DFT results

1. ordered Mg0.5Cd0.5Se (P-4m2, #115): phonons at Γ and the response to a field (r²SCAN+rVV10) ε_static as supplied to AMSET 8.0, effective polar phonon energy 29 meV
2. Ag2MgSe4Si (I-4, #82): DFT-r2SCAN theoretical density 4.82 g/cm3, E_compound − E_competing phases 17 meV per atom, cohesive energy 3.40 eV/atom
3. AgO12V4Zn3 (R-3, #148): r²SCAN+U with the gap of HSE06, with independent particles film extinction coefficient at 365 nm 1.04, n_film(365 nm) 3.00
4. O6PSrV (P2_1/c, #14): DFT-r2SCAN total (electronic + ionic) dielectric constant 12.4
5. Na4Mn3Sb2O10 (P-1): r²SCAN+U calculated minimum direct band gap 1.70 eV, calculated E_g (with SOC) 1.48 eV
6. RbTl(SO4)2 (R32): r²SCAN+rVV10 cell volume per atom 14.3 Å³ per atom
7. CdGa2Se4 (I4/m, #87): G0W0@r²SCAN (with r²SCAN's spin-orbit coupling added) calculated direct QP gap (G₀W₀+SOC) 2.47 eV, calculated difference between the direct and fundamental band gaps (G0W0+SOC) 0.24 eV
8. O4Sn2Ti (P4_2/mbc, #135), gap: HSE06, wavelength: 589, thickness: 500: DFT-r2SCAN calculated Kane parameter E_p for the transition across the lowest direct bandgap 0.25 eV